Computed values

ZrTa2Fe3 (P4/mmm), spins antiparallel between neighbouring (100) planes / LDA (remark: doubtful: it includes the strain energy of another functional's geometry) / energy relative to the ferromagnetically initialized state 7.27 meV per Fe atom